Computed values

Na2AlFeO4 [P2/m] by MACE-MPA-0 (machine-learned potential) -> elastic-constant Debye temperature T_D 662.6 K
MoWCr10 [P-1] by PBEsol -> elastic-constant Debye temperature T_D 530.5 K
MgCd2ZnS4 [P-42m] by r²SCAN -> elastic-constant Debye temperature T_D 273.4 K
Rh5Ag [Cmmm] by PBEsol -> elastic-constant Debye temperature T_D 423.6 K
ScIrCoSi [F-43m] by PBEsol -> elastic-constant Debye temperature T_D 377.3 K
CdV2O4 [Cmcm] by PBEsol (remark: not the ground state) -> elastic-constant Debye temperature T_D 561.5 K
EuI2 [Pnma] by PBEsol -> elastic-constant Debye temperature T_D 126.9 K
AuPb [P63/mmc] by optB88-vdW -> elastic-constant Debye temperature T_D 120.7 K